DFT results

Q: What does r2SCAN give for magnesium on the silicon site paired with phosphorus on the silicon site (Mg_Si–P_Si) in β-trisilicon tetranitride (defect charge 0, C1 point symmetry)?
A: The bond length P-N (the shortest at the defect) is 1.566 Å and the net spin moment is 1 μB.